Simulation summary

Al3PdTa2 in P6_3/mmc, hexagonal, neutral Al monovacancy (V_Al), 36 atoms per supercell; PBEsol; density of states within about 0.4 eV of the Fermi level: 0.537 states/eV per atom
Cu2SnTe3 in #8, Re-for-Sn substitution, 1/5 substitution; vdW-DF2; density of states within about 0.4 eV of the Fermi level: 0.263 states/eV per atom